* non-crystalline InGaZnO4 formed by cooling at 3 kelvin per picosecond, O atom (bonded to 1 In and 3 Zn at 1.96 to 2.18 Å), no defects, quench #2: DFT-r2SCAN (remark: such values missed their lab check; a learned potential made the glass) quadrupole coupling C_Q of ¹⁷O -2.50 MHz, field-gradient asymmetry η 0.85